Computed values

1. palladium tantalum niobium selenide PdTaNbSe$_6$, 2D sheet, both in-plane lattice constants changed by +4.8%: LDA mean distance to the closest neighbouring atom 2.526 angstrom, distance between the outermost atomic planes 3.716 angstrom, shortest bond length from Pd to its first coordination sphere 2.440 angstrom, largest Pd–ligand distance in the first coordination shell 2.469 angstrom
2. CeCuGeH in P-3m1, on the lattice of CeCuSnH: PBE mean distance to the closest neighbouring atom 2.195 angstrom, ⟨d⟩ from the Ge site to its 4 NNs 2.626 angstrom
3. rhombohedral hafnium titanium vanadium nitride Hf$_2$Ti$_2$VN$_5$ in R$\bar{3}$m, -4.5% [11$\bar{2}$0] uniaxial strain, lateral dimensions fixed: PBE mean distance to the closest neighbouring atom 2.114 angstrom, shortest bond length from N to its first coordination sphere 2.063 angstrom, largest N–ligand distance in the first coordination shell 2.230 angstrom
4. monoclinic Cl$_3$Si in C2/m, shear strain of +6.75% between the [010] and [100] directions: r²SCAN+D3(BJ) mean distance to the closest neighbouring atom 2.029 angstrom, shortest bond length from Cl to its first coordination sphere 2.027 angstrom, largest Cl–ligand distance in the first coordination shell 2.031 angstrom